Simulation summary

PBEsol on HSE06 geometries gives an oxygen divacancy (V$_\text{O}$–V$_\text{O}$) in wurtzite ZnO (charge +1, spin 1/2, about C1 symmetry, nucleus: Zn with 3 O at 1.95 to 1.97 Å, 5.58 Å from the atom with the most spin) (remark: this charge is never the stable one; the isotropic part lacks core polarization) an isotropic hyperfine coupling constant of ⁶⁷Zn of 36.8 MHz and a ⁶⁷Zn anisotropic hyperfine constant b (A∥ = a + 2b) of 1.51 MHz. DD-PBE0 on HSE06 geometries gives Tc at the Ga position in IGZO in P2/m, monoclinic (Ga and Zn ordered in rows, charge +2, spin 1, about Cs symmetry, nucleus: Zn with 4 O at 1.93 to 2.05 Å, 3.29 Å from the atom with the most spin, mean of 2 alike) (remark: the isotropic part lacks core polarization) an isotropic hyperfine coupling constant of ⁶⁷Zn of 3.72 MHz and a ⁶⁷Zn anisotropic hyperfine constant b (A∥ = a + 2b) of 0.24 MHz.